polar orthorhombic HfO2 (space group 29) with cation-site Sc at 12.5% and compensating O vacancies on 3.12% of the O sublattice, (001) film, 0% epitaxial strain, one Hf28Sc4O62 SQS supercell by r2SCAN+rVV10 (remark: not checked against measurements) -> mean strain-clamped static permittivity, electronic plus ionic 21.4, clamped out-of-plane dielectric constant of the film (static) 23.8, ε∞ (mean) 4.67, static relative permittivity εr along the long axis a at constant strain 19.0, static dielectric tensor component ε22 at constant strain 21.4, εcc(0) at fixed strain, c being the polar axis 23.8
polar orthorhombic Hf0.25Zr0.75O2 (space group 29) with cation-site Ga at 12.5% and compensating O vacancies on 3.12% of the O sublattice, zero stress, one Zr21Hf7Ga4O62 special quasirandom structure (SQS) by DFT (PBEsol) (remark: the polar phase is strongly distorted) -> mean strain-clamped static permittivity, electronic plus ionic 29.0, static relative permittivity εr along the long axis a at constant strain 21.5, static dielectric tensor component ε22 at constant strain 29.1, εcc(0) at fixed strain, c being the polar axis 36.3
monoclinic (P21/c) Hf0.75Zr0.25O2 with Ca on 6.25% of the cation sites and compensating vacancies on 3.12% of the O sites, stress-free, one quasi-random Hf23Zr7Ca2O62 cell by r2SCAN meta-GGA -> mean strain-clamped static permittivity, electronic plus ionic 17.9, minimum principal static dielectric constant (clamped, constant strain) 15.1, intermediate principal value of the clamped static dielectric tensor 18.8, ε_max^S (static, largest principal value) 19.7
perovskite SrHfO3:Zn (1 Zn_Sr per 8 f.u.), stress-free, space group Pm, pseudocubic axes a ≤ b ≤ c, single domain at 0 K and fixed strain by r2SCAN+rVV10 with PBEsol's Born charges and ε∞ (remark: this method missed its lab check) -> orientationally averaged static dielectric constant 25.0, static dielectric constant along a 25.1, b-axis static k value 25.1, zero-frequency relative permittivity for E ∥ c 24.7
Pca2₁ HfO2 with Y on 6.25% and P on 6.25% of the cation sites, zero stress, one Hf28Y2P2O64 special quasirandom structure (SQS) by DFT-LDA -> mean strain-clamped static permittivity, electronic plus ionic 26.2, static relative permittivity εr along the long axis a at constant strain 19.6, static dielectric tensor component ε22 at constant strain 25.4, εcc(0) at fixed strain, c being the polar axis 33.6
(Sc, Mo) co-doped rutile TiO2 with 2 Sc and 1 Mo on Ti sites in 16 formula units, putative ground state (lowest found), stress-free, Fmm2, ideal rutile cell axes a ≤ b, single domain at 0 K, constant-strain (clamped) response by DFT-LDA (remark: the same calculation in r2SCAN+rVV10 missed its lab check; the rutile cell can't hold a distortion that may lower it; functionals disagree over twofold along one direction; functionals give different space groups; the cell is polar, so this may be a frozen ferroelectric's response; undoped rutile TiO2 comes out much too soft) -> orientationally averaged static dielectric constant 396, static dielectric constant along a 356, b-axis static k value 356, zero-frequency relative permittivity for E ∥ c 477
polar o-HfO2 co-doped with cation-site Y (3.12%) and anion-site H (1.56%), zero stress, one Hf31YO63H special quasirandom structure (SQS) by r2SCAN+rVV10 -> mean strain-clamped static permittivity, electronic plus ionic 20.9, static relative permittivity εr along the long axis a at constant strain 18.5, static dielectric tensor component ε22 at constant strain 22.4, εcc(0) at fixed strain, c being the polar axis 21.6
t-phase ZrO2 (P42/nmc) with 6.25% Ca (cation-site basis) and 3.12% compensating O vacancies (O-site basis), in-plane cell vectors of the polar phase's (001) plane scaled by +2% biaxial strain, own orientation of lowest energy, one special quasi-random Zr30Ca2O62 cell by DFT (PBEsol) (remark: the same calculation in r2SCAN+rVV10 missed its lab check; the tetragonal cell is distorted, and is tetragonal only on average) -> mean strain-clamped static permittivity, electronic plus ionic 34.3, static κ normal to the film at fixed strain, in-plane fourfold axis 34.8, minimum principal static dielectric constant (clamped, constant strain) 30.7, intermediate principal value of the clamped static dielectric tensor 32.4, ε_max^S (static, largest principal value) 39.7
Pca2₁ HfO2 with La on 6.25% and W on 3.12% of the cation sites, zero stress, one Hf29La2WO64 special quasirandom structure (SQS) by r2SCAN+rVV10 -> mean strain-clamped static permittivity, electronic plus ionic 23.1, static relative permittivity εr along the long axis a at constant strain 20.2, static dielectric tensor component ε22 at constant strain 25.5, εcc(0) at fixed strain, c being the polar axis 23.5
P21/c ZrO2 co-doped with 3.12% Sc on the cation sublattice and 1.56% H on the anion sublattice, zero stress, one Zr31ScO63H special quasirandom structure (SQS) by DFT-LDA -> mean strain-clamped static permittivity, electronic plus ionic 19.2, minimum principal static dielectric constant (clamped, constant strain) 15.8, intermediate principal value of the clamped static dielectric tensor 20.0, ε_max^S (static, largest principal value) 21.7
yttrium–cerium co-doped tetragonal HfO2 (P42/nmc), on 6.25% and 3.12% of cation sites respectively, with 1.56% of O sites vacant as compensation, zero stress, one Hf29Y2CeO63 special quasirandom structure (SQS) by HSE06 hybrid DFT (remark: the same calculation in r2SCAN+rVV10 missed its lab check; the tetragonal cell is distorted, and is tetragonal only on average; linear only in small fields) -> mean strain-clamped static permittivity, electronic plus ionic 27.0, minimum principal static dielectric constant (clamped, constant strain) 20.7, intermediate principal value of the clamped static dielectric tensor 28.0, ε_max^S (static, largest principal value) 32.4
Mg-doped monoclinic HfO2 (P21/c) with 3.12% of cation sites doped, charge-compensating O vacancies on 1.56% of O sites and uncompensated O vacancies on a further 1.56%, zero stress, one Hf31MgO62 special quasirandom structure (SQS) by HSE06 hybrid DFT (remark: not checked against measurements) -> mean strain-clamped static permittivity, electronic plus ionic 16.8, ε∞ (mean) 4.34, minimum principal static dielectric constant (clamped, constant strain) 14.3, intermediate principal value of the clamped static dielectric tensor 17.3, ε_max^S (static, largest principal value) 18.7